1. SnGe2SiSe7S (P1): LAK (remark: doubtful: it includes the strain energy of another functional's geometry) energy of mixing from SnGe2SiSe8 and SnGe2SiS8 in the P2 structure -2.827 meV/atom